GW (G₀W₀@r2SCAN) predicts that SrMgGe in Pnma has a calculated direct band gap of 0.55 eV, a Z(VBM) of 0.75, a quasiparticle renormalization factor Z at the CBM of 0.76, a calculated energy gap including spin-orbit interaction of 0.50 eV and a calculated min. direct gap (incl. SOC) of 0.50 eV.
r2SCAN+U predicts that CoV2O6 in P21/c has a calculated direct band gap of 1.89 eV.
r2SCAN+rVV10 predicts that C12H10BrN3O2S in P-1 has a calculated direct band gap of 2.08 eV.
DFT-r2SCAN predicts that monoclinic ErNbO4 (remark: 4f levels left out) has a calculated direct band gap of 4.31 eV.
r2SCAN+U predicts that NpO2Cl2 in Pnma has a calculated direct band gap of 1.54 eV and a calculated energy gap including spin-orbit interaction of 1.21 eV.
DFT-HSE06 gives LaScGeO5 in C2/c a calculated direct band gap of 5.68 eV and a calculated energy gap including spin-orbit interaction of 5.68 eV.
DFT-HSE06 predicts that ZnInGaTeS3 in P1 has a calculated direct band gap of 2.43 eV, a calculated energy gap including spin-orbit interaction of 2.36 eV and a calculated min. direct gap (incl. SOC) of 2.36 eV.
DFT-HSE06 predicts that ScInO3 in P63/mmc has a calculated direct band gap of 3.93 eV and a calculated energy gap including spin-orbit interaction of 3.93 eV.
DFT-HSE06 predicts that BiP3O9 in P21/c has a calculated direct band gap of 6.24 eV, a calculated energy gap including spin-orbit interaction of 5.12 eV and a calculated min. direct gap (incl. SOC) of 5.15 eV.
r2SCAN+rVV10 predicts that CaGd2Te4 in P2/m has a calculated direct band gap of 0.95 eV and a calculated energy gap including spin-orbit interaction of 0.68 eV.
DFT-HSE06 gives CsAlH4 in Pnma a calculated direct band gap of 6.24 eV and a calculated energy gap including spin-orbit interaction of 6.21 eV.
DFT-HSE06 predicts that BaEuAl4O8 in Imm2 has a calculated direct band gap of 2.27 eV.
DFT-HSE06 gives Ce4O3Cl4 in Pmm2 a calculated direct band gap of 1.54 eV.
GW (G₀W₀@r2SCAN) gives Cd3Se2S in Cc a calculated direct band gap of 1.89 eV, a Z(VBM) of 0.77, a quasiparticle renormalization factor Z at the CBM of 0.80, a calculated energy gap including spin-orbit interaction of 1.81 eV and a calculated min. direct gap (incl. SOC) of 1.81 eV.
r2SCAN+rVV10 gives SrBi2S4 in Pnma a calculated direct band gap of 1.84 eV and a calculated energy gap including spin-orbit interaction of 1.07 eV.
r2SCAN+rVV10 gives Rb2OsO2Cl4 in I4/mmm a calculated direct band gap of 1.93 eV and a calculated energy gap including spin-orbit interaction of 1.86 eV.